RbInP2O7 (rubidium indium pyrophosphate) (#14) was studied in an optimally tuned hybrid (PBE-based), where its tuned share of exact exchange at short range equals 35.2 % and its spread of the Wannier function that it's tuned on equals 0.79 Å². BaCS3 (#62) was studied in an optimally tuned hybrid (PBE-based), where its tuned share of exact exchange at short range equals 33.0 % and its spread of the Wannier function that it's tuned on equals 4.42 Å². Within an optimally tuned hybrid (PBE-based), Bi2SrO6 (#162) is found to have a tuned share of exact exchange at short range of 20.3 % and a spread of the Wannier function that it's tuned on of 0.95 Å². ZnSe (zinc(II) selenide) was studied in an optimally tuned hybrid (PBE-based), where its tuned share of exact exchange at short range equals 33.6 % and its spread of the Wannier function that it's tuned on equals 2.99 Å². Within an optimally tuned hybrid (PBE-based), K2PoO3 (#8) is found to have a tuned share of exact exchange at short range of 21.9 % and a spread of the Wannier function that it's tuned on of 3.59 Å². Within an optimally tuned hybrid (PBE-based), Cu3KTe2 (#12) is found to have a tuned share of exact exchange at short range of 28.9 % and a spread of the Wannier function that it's tuned on of 3.09 Å². Within an optimally tuned hybrid (PBE-based), CdCO3 (cadmium carbonate) (#155) is found to have a tuned share of exact exchange at short range of 31.2 % and a spread of the Wannier function that it's tuned on of 2.16 Å². CdBaO2 (#62) was studied in an optimally tuned hybrid (PBE-based), where its tuned share of exact exchange at short range equals 21.9 % and its spread of the Wannier function that it's tuned on equals 1.72 Å². KLi2NbO4 (P3121) was studied in an optimally tuned hybrid (PBE-based), where its tuned share of exact exchange at short range equals 27.0 % and its spread of the Wannier function that it's tuned on equals 1.17 Å². Within an optimally tuned hybrid (PBE-based), PbO (P4/nmm) is found to have a tuned share of exact exchange at short range of 17.0 % and a spread of the Wannier function that it's tuned on of 3.41 Å². CaRbAs (#129) was studied in an optimally tuned hybrid (PBE-based), where its tuned share of exact exchange at short range equals 32.9 % and its spread of the Wannier function that it's tuned on equals 3.62 Å². BiO2 (bismuth tetroxide) (#15) was studied in an optimally tuned hybrid (PBE-based), where its tuned share of exact exchange at short range equals 16.3 % and its spread of the Wannier function that it's tuned on equals 1.05 Å². BaGa2GeSe6 (BGGSe) (#1) was studied in an optimally tuned hybrid (PBE-based), where its tuned share of exact exchange at short range equals 32.4 % and its spread of the Wannier function that it's tuned on equals 2.70 Å². ThI2Br2 (#74) was studied in an optimally tuned hybrid (PBE-based), where its tuned share of exact exchange at short range equals 44.5 % and its spread of the Wannier function that it's tuned on equals 2.56 Å². YP3O9 (C2221) was studied in an optimally tuned hybrid (PBE-based), where its tuned share of exact exchange at short range equals 37.5 % and its spread of the Wannier function that it's tuned on equals 0.97 Å². Within an optimally tuned hybrid (PBE-based), PbSe (lead(II) selenide) (#148) is found to have a tuned share of exact exchange at short range of 24.0 % and a spread of the Wannier function that it's tuned on of 3.98 Å². AgYTe2 (#166) was studied in an optimally tuned hybrid (PBE-based), where its tuned share of exact exchange at short range equals 29.8 % and its spread of the Wannier function that it's tuned on equals 3.29 Å². Within an optimally tuned hybrid (PBE-based), Hf2As4O13F2 (#5) is found to have a tuned share of exact exchange at short range of 31.9 % and a spread of the Wannier function that it's tuned on of 1.75 Å². NaMgSb (P4/nmm) was studied in an optimally tuned hybrid (PBE-based), where its tuned share of exact exchange at short range equals 32.5 % and its spread of the Wannier function that it's tuned on equals 3.66 Å². AlCuNa2As2 (#72) was studied in an optimally tuned hybrid (PBE-based), where its tuned share of exact exchange at short range equals 26.9 % and its spread of the Wannier function that it's tuned on equals 3.44 Å². Within an optimally tuned hybrid (PBE-based), LuBiTa2O8 (P2) is found to have a tuned share of exact exchange at short range of 22.8 % and a spread of the Wannier function that it's tuned on of 1.08 Å². Within an optimally tuned hybrid (PBE-based), Cs2UO4 (cesium monouranate) (#139) is found to have a tuned share of exact exchange at short range of 18.9 % and a spread of the Wannier function that it's tuned on of 1.64 Å². LiSrAgTe2 (P3m1) was studied in an optimally tuned hybrid (PBE-based), where its tuned share of exact exchange at short range equals 41.5 % and its spread of the Wannier function that it's tuned on equals 3.11 Å². W2BaLi2O8 (#150) was studied in an optimally tuned hybrid (PBE-based), where its tuned share of exact exchange at short range equals 30.7 % and its spread of the Wannier function that it's tuned on equals 3.17 Å².